Computed values

When Ru at an interstitial site (Ru_i) in 4H-SiC (P6_3mc, #186) (4H polytype, charge -1, spin 1/2, about C1 symmetry, nucleus: C with 3 Si at 1.76 to 1.95 Å and 1 Ru at 2.00 Å, 2.0 Å from the atom with the most spin) is calculated with DFT-HSE06, the isotropic ¹³C hyperfine coupling a is 33.3 MHz, the axial ¹³C hyperfine coupling b (A∥ = a + 2b) is 27.6 MHz, the net spin on the atom (in its Voronoi cell) is 0.296 electrons, the net s spin on the atom (in its PAW sphere) is 0.010 electrons and the net p spin on the atom (in its PAW sphere) is 0.151 electrons.
We ran DD-PBE0 on HSE06 geometries on a pair made of a substitutional N atom and a substitutional Al atom (N_C–Al_C) in diamond (C) (charge +1, spin 1/2, about Cs symmetry, nucleus: C with 4 C at 1.52 to 1.55 Å, 2.36 Å from the atom with the most spin, mean of 2 alike, the higher in isotropic coupling's size of 2 such) (remark: probably depends on the cell's size) and found that its isotropic ¹³C hyperfine coupling a is 7.06 MHz, its axial ¹³C hyperfine coupling b (A∥ = a + 2b) is 3.32 MHz and its net spin on the atom (in its Voronoi cell) is 0.022 electrons.